PBE+D4 gives rhombohedral Sb (11-20) (t_film = 6.6 Å) a calculated minimum direct band gap of 0.424 eV.

r2SCAN meta-GGA predicts that HfZr3N4 (space group P-6m2) has a density of states within about 0.4 eV of the Fermi energy of 0.254 states/eV per atom.

DFT (PBEsol) predicts that Pb3CdSeTe3 (space group Pmmm) has a cell parameter a of 4.405 angstrom, a unit cell dimension b of 6.273 angstrom, a lattice parameter c of 8.775 angstrom, a theoretical density of 8.189 g/cc, a mean nearest-neighbour distance of 3.052 angstrom and a mean interatomic distance between lead and its 6 nearest neighbouring atoms of 3.145 angstrom.

DFT (PBE) predicts that HfO4Zr (100) (space group Pmmn) (t_film = 8.9 Å) has an electron affinity of 1.99 eV.

DFT (PBEsol) predicts that Sm3InN (space group Pm-3m) has a density of states within about 0.4 eV of the Fermi energy of 3.840 states/eV per atom, a spin polarisation of the electronic states near the Fermi level of 81.71 % and a largest atomic spin magnetic moment of 5.536 Bohr magnetons.

DFT (PBE) gives a Ga atom occupying a Pt lattice site (site 1 of 3) in NiPt3Si4 (space group Pm) (dopant: Ga, 16.7%) a density of states within about 0.4 eV of the Fermi energy of 0.363 states/eV per atom.

DFT (PBE) gives a Si atom occupying a Sb lattice site in hexagonal Ge2Sb2Te5 (1 of 8 replaced) (remark: doubtful: it includes the strain energy of another functional's geometry) a substitution energy E_sub of 0.61 eV.

DFT (PBE) gives GaS2SeTi2 (100) (space group C2) (t_film = 3.5 Å) a work function φ of 4.06 eV.

PBE+D3(BJ) gives N substituting for S in 2H-WS2 (space group P63/mmc) (under +2% of biaxial strain in the (0001) plane, 1 in 16) a substitution energy E_sub of 1.78 eV.

DFT (PBEsol) predicts that a two-dimensional crystal of Pt2S4SeSn2Te3 has a ΔE_mix vs. isostructural 2D SnPtS2Se2 and 2D SnPtS2Te2 of 2.379 meV per atom.

PBE+D3(BJ) gives a two-dimensional crystal of HfS4V (space group P2/c) (1 ML) a cleaving energy of 0.49 J/m².

PBEsol+D3 gives a two-dimensional crystal of AlB3N2P2 (space group Cm) (1 ML) an ionization energy of 5.35 eV.

PW91 gives the (11-20) surface of PdNiAgIn2 (space group P3m1) (8.7 Å film) (remark: doubtful) a density of states within about 0.2 eV of the Fermi energy of 0.574 states/eV per atom.

DFT (PBEsol) predicts that FeLiP (100) (space group P4/nmm) (t_film = 9.1 Å) (remark: doubtful) has a density of states within about 0.2 eV of the Fermi energy of 0.662 states/eV per atom.

PBE+D3(BJ) predicts that a sheet of Fe2SSe (space group P4mm) (3 layers) (remark: doubtful) has a work function φ of 4.80 eV.

DFT (PBE) gives AlGa2InP4 (space group Amm2) (remark: doubtful: it includes the strain energy of another functional's geometry) an energy of mixing ΔE_mix (reference states: In3AlP4 and Ga3AlP4, both in space group Amm2) of 15.65 meV per atom.